Calculated properties

According to r2SCAN+rVV10, Ca5Sb2 (space group #15) has a calculated energy gap of 0.0 eV.
According to DFT (r2SCAN), BH12N4Na (space group #9) has an elastic stiffness C44 of 4.1 GPa, an elastic stiffness C55 of 5.2 GPa, an elastic stiffness C66 of 4.5 GPa, an elastic stiffness C15 of -3.2 GPa, an elastic stiffness C25 of -1.2 GPa and an elastic stiffness C35 of 0.7 GPa.
According to DFT (r2SCAN), Au2Mg (space group #63) has a Fermi-level DOS projected onto Au 5d orbitals (per eV per Au atom) of 0.052.
At the DFT (r2SCAN) level, O12Sc4Ti3 (space group #1) shows a n(Sc 3d) per atom summed over filled states of 1.2, an occupied Sc 3d band centre relative to the VBM of -2.65 eV, a n(Ti 3d) per atom summed over filled states of 1.9, an occupied Ti 3d band centre relative to the VBM of -3.06 eV, a n(O 2p) per atom summed over filled states of 4.9 and an occupied O 2p band centre relative to the VBM of -2.20 eV.
At the DFT (r2SCAN) level, Cr3Cu2HfSe8 (space group #166) shows a B_0 of 78 GPa.
According to r2SCAN+rVV10, Zn2I3Br (space group Pmm2) has a ΔE_f of -0.7 eV/atom.
At the DFT (r2SCAN) level, CPtTi2V (space group #123) shows a closest V–C contact distance of 1.96 Å, a closest Ti–C contact distance of 2.08 Å and a closest Ti–Pt contact distance of 2.86 Å.
According to r2SCAN+U+rVV10, I6SbTlV (space group #149) has a n(Tl 6s) per atom summed over filled states of 2.0, an occupied Tl 6s band centre relative to the VBM of -4.41 eV, a n(Tl 6p) per atom summed over filled states of 1.0, a n(V 3d) per atom summed over filled states of 3.7, an occupied V 3d band centre relative to the VBM of -0.86 eV and a n(Sb 5s) per atom summed over filled states of 2.0.
At the DFT (r2SCAN) level, CuRh2 (space group #164) shows a spectral width of the hyperbolic regime of 0.00 eV and an avg. Im ε_inter for λ from 800 to 2500 nm of 82.
According to r2SCAN+U, Ni3Mo2O8(SeO3) (space group P-1) has an electron effective mass at 19° from [1−1−1] of 6.7 m0, an electron effective mass at 11° from [1−11] of 8.3 m0 and an electron effective mass at 16° from [110] of 25 m0.
According to DFT (r2SCAN), Zr2VMnGe2 (space group P-4m2) has a normalized volume derivative of the magnetic moment, (V/M)(dM/dV) of 1.39 and a bulk modulus of elasticity of 125 GPa.
At the r2SCAN+rVV10 level, C6H12N10O3 (space group #2) shows an energy above the hull (EAH) of 129 meV atom⁻¹, a cohesive energy of 4.54 eV/atom and a density of 1.61 g/cm^3.
At the hybrid DFT (HSE06) level, CrO9V3 (space group #15) shows a calculated smallest valence-to-conduction band separation at the same k-point of 3.30 eV.
According to r2SCAN shifted to the HSE06 gap, Ag3Ge5P6 (space group #217) has a refractive index in the long-wavelength limit of 3.86, a clamped-ion dielectric permittivity ε(∞) of 14.9, an index of refraction n for 589 nm light of 4.60, an E_onset (direct absorption, α = 1/μm) of 0.98 eV, a calculated absorption onset relative to the band gap of 0.05 eV and an E_onset (direct absorption, α = 10/μm) of 1.49 eV.
According to r2SCAN+U, Ti2O2(PO4) (space group C2/m) has a mean Ti Bader volume of 9.6 Å^3, a mean P Bader volume of 2.8 Å^3 and a mean O Bader volume of 19.7 Å^3.
At the DFT (r2SCAN) level, ErK3O6Tb2 (space group #12) shows a n(O 2p) per atom summed over filled states of 5.0 and an occupied O 2p band centre relative to the VBM of -1.07 eV.